First-principles data

| formula | space group | case | theory | remark | result | measured |
|---|---|---|---|---|---|---|
| W4Se5Te3 | Cm | - | r²SCAN+rVV10 | - | calculated minimum vertical band gap 1.106 eV | - |
| Al4Se3S | P3m1 | - | PET-MAD-S 1.6+D3(BJ) (machine-learned potential) | - | B0 31 GPa | - |
| AlGaAs2 | P3m1 | at 1 GPa | PBE+D3(BJ) | - | cell volume per atom 23 Å³/atom | - |
| Mg2BaP2 | P-3m1 | +2.4% biaxial strain parallel to (10-10) | GW (G₀W₀@LDA) | - | calculated energy gap 1.8 eV | - |
| SnGeSi2O8 | P1 | +1.5% uniaxial strain along [001] | GGA-PBE | doubtful | hole effective mass mh* harmonically averaged over directions 5.912 m_0 | - |
| PtPdGe2 | Pmc21 | +3% uniaxial strain along [001], other dimensions held | GGA-PBEsol | - | N(E) within ~0.2 eV of EF 0.275 states/eV per atom; E_strain 8.865 meV atom⁻¹; stress along the uniaxial loading direction (positive for tension) 5.999 GPa | - |
| rock salt VN | - | - | LDA (VWN) | - | calculated energy gap 0.0 eV | band gap 0 eV (NaCl type, a metal, no gap) |
| Bi2Te2Se | - | sheet, -0.75% biaxial strain in its plane | HSE06@PBE | - | conduction band minimum below the vacuum level 4.1 eV | - |
| LiMn2S4 | Fd-3m | - | GGA-PBE | - | cell volume per atom 17 Å³/atom | - |
| Ca2NH | P-3m1 | +4.5% [11-20]/[1-100] shear strain | PET-OMAD-S (machine-learned potential) | - | lowest q = 0 optical phonon frequency ν_opt (minus sign if imaginary) 176.4 1/cm | - |
| Al2Cu2SSe3 | C2 | - | DFT-LDA | - | effective mass of electrons 0.14 m_0 | - |
| HfTi3O8 | C222 | - | GFN1-xTB (tight binding) | - | cell volume per atom 11 Å³/atom | - |
| AlGaAsSb | P3m1 | +0.8% biaxial strain parallel to (0001) | DFT-LDA | - | E_strain 1.484 meV atom⁻¹; mean in-plane stress σ∥ (positive = tensile) 1.170 GPa | - |
| SnPbO3 | P4mm | using the PbTiO3 cell parameters | rVV10 | - | average distance from each atom to its closest neighbor 2.107 Å; first-shell ⟨d⟩ at the Sn site 1.988 Å | - |
| cubic PbF2 | - | - | HSE06@PBE | - | calculated minimum vertical band gap 5.892 eV | band gap 5.0 eV (CaF2 type, approximate) |
| Nb2HfC3 | C2/m | ordered C2/m structure with 39% unlike-atom pairs | GGA-PBE | - | enthalpy of formation -0.8 eV atom⁻¹ | - |
| SnO | - | two-dimensional (2D) nanosheet, biaxial in-plane strain ε = +1.5% | GGA-PBE | - | conduction band minimum below the vacuum level 2.5 eV | - |
| Ga3InN2Sb2 | R3m | - | DFT-LDA | - | enthalpy of formation 0.1 eV atom⁻¹ | - |
| Fe2CoNiB4 | Pm | +3.6% shear strain between [100] and [010] | GGA-PBEsol | - | N(E) within ~0.2 eV of EF 0.527 states/eV per atom; spin polarization near EF -59.36 %; maximum local spin moment 0.710 Bohr magnetons; E_strain 6.406 meV atom⁻¹; τ 7.408 GPa | - |
| CrB2 | P63/mmc | at 8 GPa | GGA-PBEsol | - | length of lattice vector a 2.869 Å; c-axis length 12.59 Å; calculated density 5.450 g/cm³; average distance from each atom to its closest neighbor 1.836 Å; mean Cr-site bond distance (CN = 10) 2.163 Å | CrB2 (P6/mmm) at ambient pressure: density 5.22 g/cm³ (pycnometry) |
| HfZrTe2Se2 | - | sheet, -0.8% biaxial strain in its plane | WC | - | calculated energy gap 0.0 eV | - |
| InGaSb2 | Cm | - | GGA-PBEsol | - | cell volume per atom 32 Å³/atom | - |
| SnHfN2F2 | P-4m2 | - | revPBE | - | effective mass of electrons 0.35 m_0 | - |
| Ni3Co3FeMn | P4mm | +1.5% biaxial strain parallel to (001) | GGA-PBEsol | - | N(E) within ~0.2 eV of EF 1.179 states/eV per atom; spin polarization near EF -2.96 %; maximum local spin moment 2.652 Bohr magnetons; E_strain 3.432 meV atom⁻¹; mean in-plane stress σ∥ (positive = tensile) 3.618 GPa | - |